First-principles data

1. Ca2Pd2Li (space group Immm): GGA-PBEsol phonon-limited resistivity at 300 K 6.4 μΩ cm
2. AlPd$_{2}$ScSr (space group I$\bar{4}$m2): r²SCAN phonon-limited resistivity at 300 K 28.6 μΩ cm
3. ordered ScSe$_{0.5}$S$_{0.5}$ (space group P6$_{3}$/mmc): GGA-PBEsol phonon-limited resistivity at 300 K 34.1 μΩ cm
4. GaBNSb (space group P3m1), +3.6% (0001) biaxial strain: r²SCAN phonon-limited resistivity at 300 K 59.6 μΩ cm